CCSD(T)//ωB97X-D3(BJ) predicts that the gas-phase dissociative electron attachment e⁻ + TiCl2(OEt) → TiCl(OEt) + Cl⁻ (remark: not checked against measurements) has a thermochemical threshold at 0 K of 1.30 eV.

PBE0-D3(BJ)//ωB97X-D3(BJ) predicts that the gas-phase dissociative electron attachment e⁻ + CuCl(OH2) → Cu(OH2)⁻ (as loosely held pieces) + Cl (remark: not checked against measurements) has a thermochemical threshold at 0 K of 3.24 eV.

B2GP-PLYP-D3(BJ)//ωB97X-D3(BJ) gives the gas-phase dissociative ionization e⁻ + CF3CH2CH3 → CH3CHCF3⁺ + H + 2 e⁻ (parent molecule: 1,1,1-trifluoropropane) (remark: this method's mean absolute error is over its lab check's limit) a thermochemical threshold at 0 K of 13.06 eV.

r2SCAN-D4//ωB97X-D3(BJ) gives the gas-phase dissociative ionization e⁻ + V(OiPr)3 → V(OiPr)2 + OiPr⁺ (rearranged) + 2 e⁻ (remark: not checked against measurements) a thermochemical threshold at 0 K of 9.24 eV.

B2GP-PLYP-D3(BJ)//ωB97X-D3(BJ) gives F-atom loss on electron ionization of gaseous CHF=CF (products: C2HF⁺ + F + 2 e⁻) (parent molecule: 1,2-difluorovinyl radical) (remark: not checked against measurements) a thermochemical threshold at 0 K of 13.36 eV.

r2SCAN-D4//ωB97X-D3(BJ) predicts that the gas-phase dissociative ionization e⁻ + Si(CH2tBu)Cl3 → Si(CH2tBu)Cl2 + Cl⁺ + 2 e⁻ (remark: not checked against measurements) has a thermochemical threshold at 0 K of 17.64 eV.

B2GP-PLYP-D3(BJ)//ωB97X-D3(BJ) gives the gas-phase dissociative electron attachment e⁻ + GaBr3(OMe2) → GaBr2(OMe2) + Br⁻ (remark: not checked against measurements) a thermochemical threshold at 0 K of 0.57 eV.

CCSD(T)//ωB97X-D3(BJ) predicts that the gas-phase ion-pair formation e⁻ + SiClBr2 → SiClBr⁺ + Br⁻ + e⁻ (remark: not checked against measurements) has a thermochemical threshold at 0 K of 8.26 eV.

r2SCAN-D4//ωB97X-D3(BJ) predicts that the gas-phase dissociative ionization e⁻ + CH2SiMe3 → SiMe3 + CH2⁺ + 2 e⁻ (parent molecule: trimethylsilylmethyl radical) (remark: not checked against measurements) has a thermochemical threshold at 0 K of 14.74 eV.

PBE0-D3(BJ)//ωB97X-D3(BJ) gives the gas-phase dissociative electron attachment e⁻ + Co(OAc) → Co⁻ + OAc (remark: not checked against measurements) a thermochemical threshold at 0 K of 2.74 eV.

ωB97M-V//ωB97X-D3(BJ) predicts that the gas-phase dissociative ionization e⁻ + WO2(OH)(OtBu) → WO(OH)(OtBu) + O⁺ + 2 e⁻ (remark: not checked against measurements) has a thermochemical threshold at 0 K of 20.58 eV.

B2GP-PLYP-D3(BJ)//ωB97X-D3(BJ) predicts that the dissociative attachment of a free electron to TiCl3(NC4H8) (gas phase, products TiCl2(NC4H8)⁻ and Cl) (ligand: pyrrolidino) (remark: not checked against measurements) has a thermochemical threshold at 0 K of 3.29 eV.

B2GP-PLYP-D3(BJ)//ωB97X-D3(BJ) gives the ionizing collision of an electron with a free GeH(OH)3 molecule producing Ge(OH)3 + H⁺ + 2e (remark: not checked against measurements) a thermochemical threshold at 0 K of 17.04 eV.

CCSD(T)//ωB97X-D3(BJ) predicts that the gas-phase dissociative electron attachment e⁻ + PhNO2 → C6H4NO2 (SMILES O=[N+]([O-])c1[c]cccc1) + H⁻ (parent molecule: nitrobenzene) (remark: not checked against measurements) has a thermochemical threshold at 0 K of 4.20 eV.

B2GP-PLYP-D3(BJ)//ωB97X-D3(BJ) gives the gas-phase ion-pair formation e⁻ + GeClBr → GeCl⁺ + Br⁻ + e⁻ (remark: not checked against measurements) a thermochemical threshold at 0 K of 7.57 eV.

B2GP-PLYP-D3(BJ)//ωB97X-D3(BJ) predicts that the gas-phase dissociative ionization e⁻ + Sn(OH)(Me-amd) → Sn(Me-amd)⁺ + OH + 2 e⁻ (Me-amd: N,N'-dimethylacetamidinato) (remark: not checked against measurements) has a thermochemical threshold at 0 K of 9.51 eV.

PBE0-D3(BJ)//ωB97X-D3(BJ) gives the gas-phase dissociative electron attachment e⁻ + ZrCl3(NMe2) → ZrCl2(NMe2) + Cl⁻ (remark: not checked against measurements) a thermochemical threshold at 0 K of 1.44 eV.

PBE0-D3(BJ)//ωB97X-D3(BJ) predicts that the gas-phase dissociative ionization e⁻ + TiCp(OMe)3 → Ti(OMe)3⁺ + Cp + 2 e⁻ (remark: not checked against measurements) has a thermochemical threshold at 0 K of 9.52 eV.

CCSD(T)//ωB97X-D3(BJ) gives electron-impact ion-pair formation from gas-phase SiH2Br giving SiHBr⁺ and H⁻ (remark: not checked against measurements) a thermochemical threshold at 0 K of 10.79 eV.

ωB97M-V//ωB97X-D3(BJ) gives the gas-phase dissociative electron attachment e⁻ + Ni(dmap) → Ni + dmap⁻ (dmap: 1-dimethylamino-2-propoxo) (remark: not checked against measurements; the double hybrid and the other functionals disagree) a thermochemical threshold at 0 K of 1.95 eV.

r2SCAN-D4//ωB97X-D3(BJ) gives electron-impact ion-pair formation from gas-phase SeH(SH) giving Se(SH)⁺ and H⁻ (remark: not checked against measurements; a ground state's spin is unsure) a thermochemical threshold at 0 K of 11.10 eV.

ωB97M-V//ωB97X-D3(BJ) predicts that the gas-phase ion-pair formation e⁻ + InMeCl → InMe⁺ + Cl⁻ + e⁻ (remark: not checked against measurements) has a thermochemical threshold at 0 K of 6.59 eV.

B2GP-PLYP-D3(BJ)//ωB97X-D3(BJ) gives dissociative electron ionisation of isolated As(CF3)2 (products: As(CF3), CF3⁺, 2 e⁻) (remark: not checked against measurements) a thermochemical threshold at 0 K of 11.45 eV.

ωB97M-V//ωB97X-D3(BJ) gives the gas-phase ion-pair formation e⁻ + TiF(NMe2) → Ti(NMe2)⁺ + F⁻ + e⁻ (remark: not checked against measurements) a thermochemical threshold at 0 K of 8.98 eV.